Computed values

thermal ALD of CoSi2 on Co/Si-terminated CoSi2(110) from Co(EtCp)2, then SiH3N(CH3)2, doses: 10 Pa for 2 s then 100 Pa for 10 s, with 5 s purges by a mean-field microkinetic model on RPBE//rev-vdW-DF2 (worse than guessing on published processes) (remark: this model missed its lab check; growth from the precursor alone may be false; the model has no sink for the precursor's carbon, so any that stays limits growth; no growth of CoSi2, with solid C favoured; that may be false, as this functional puts deposition too far uphill; not yet steady) → net Co growth per cycle (200 °C) 0.0072 atoms/nm², net Si growth per cycle (200 °C) 0.014 atoms/nm²